With PET-MAD-S 1.6 (machine-learned potential), we obtain for Ga at the Si position (Ga_Si) (next to 2 As and 2 P) in Be₂Si₂As₃P (Pm) (1 in 8) a ΔE_sub of -0.49 eV.
With PBE+D3(BJ), we obtain for a 2D sheet of Sn₃ZnO₄ (Pmm2) (1 layer) a cleavage energy Ecl of 0.40 J m-2.
With DFT-PBE, we obtain for Zn substituting for Al (11-fold site) in Cu2Al3 (P-3m1) (under +1.6% of biaxial strain in the (0001) plane, 1 in 27) (remark: doubtful) a ΔE_sub of -0.12 eV.
With DFT-PBEsol, we obtain for the (112̄0) face of GaAl₂As₃ (P3m1) (6.0 Å film) an average distance from each atom to its closest neighbor of 2.442 Å, an extent of the slab's atomic coordinates along the surface normal of 4.483 Å and a minimum interatomic distance of 2.426 Å.